DFT results

[ωB97M-V//ωB97X-D3(BJ)] gaseous V(iPr)Cl3, name: trichloro(isopropyl)vanadium: contribution of vanadium 3d atomic orbitals to the molecular orbital holding the excess electron in the relaxed anion = 81 %, contribution of chlorine 3p atomic orbitals to the molecular orbital holding the excess electron in the relaxed anion = 15 %, rms radius of the anion orbital holding the extra electron after geometry relaxation = 1.3 Å
[ωB97M-V//ωB97X-D3(BJ)] gaseous VCp, name: (cyclopentadienyl)vanadium (remark: a ground state's spin is unsure): contribution of vanadium 3d atomic orbitals to the molecular orbital holding the excess electron in the relaxed anion = 74 %, contribution of carbon 2p atomic orbitals to the molecular orbital holding the excess electron in the relaxed anion = 13 %, residual weight of the relaxed anion's extra-electron orbital after projecting out the occupied free-atom shells = 13 %, rms radius of the anion orbital holding the extra electron after geometry relaxation = 1.8 Å
[ωB97M-V//ωB97X-D3(BJ)] gaseous V(NH2)2, name: diamidovanadium (remark: a ground state's spin is unsure; the ion may have a lower form): contribution of vanadium 3d atomic orbitals to the molecular orbital holding the excess electron in the relaxed anion = 61 %, contribution of vanadium 4s atomic orbitals to the molecular orbital holding the excess electron in the relaxed anion = 30 %, residual weight of the relaxed anion's extra-electron orbital after projecting out the occupied free-atom shells = 6 %, rms radius of the anion orbital holding the extra electron after geometry relaxation = 2.0 Å
[ωB97M-V//ωB97X-D3(BJ)] gaseous VOCl2, name: dichlorooxovanadium: contribution of vanadium 3d atomic orbitals to the molecular orbital holding the excess electron in the relaxed anion = 86 %, contribution of chlorine 3p atomic orbitals to the molecular orbital holding the excess electron in the relaxed anion = 12 %, rms radius of the anion orbital holding the extra electron after geometry relaxation = 1.2 Å
[ωB97M-V//ωB97X-D3(BJ)] gaseous V(O)H2, name: dihydridooxovanadium: contribution of vanadium 3d atomic orbitals to the molecular orbital holding the excess electron in the relaxed anion = 80 %, contribution of vanadium 4s atomic orbitals to the molecular orbital holding the excess electron in the relaxed anion = 15 %, rms radius of the anion orbital holding the extra electron after geometry relaxation = 1.2 Å
[ωB97M-V//ωB97X-D3(BJ)] gaseous V(OH)3, name: trihydroxovanadium: contribution of vanadium 3d atomic orbitals to the molecular orbital holding the excess electron in the relaxed anion = 68 %, contribution of vanadium 4s atomic orbitals to the molecular orbital holding the excess electron in the relaxed anion = 28 %, rms radius of the anion orbital holding the extra electron after geometry relaxation = 1.6 Å